crystal & system & theory & remark & ⟨d(C–W)⟩ for bonds to the surface [Å] & mean Bader charge of the largest adsorbed fragment of a molecule [e] & Δμ$_{z}$ of the cell relative to the uninhibited surface, with z along the outward normal and positive meaning positive end outward [e Å] \\
\hline
bare W(110) & full inhibitor layer of benzenethiol (bound by PhSH → C6H5* + S* + ½ H2), 1.48 nm² cell, 2.0 molecules per nm² & r²SCAN+rVV10 & the first product reacted further; this form may be reached only by further steps & 2.38 & -1.31 & 0.80 \\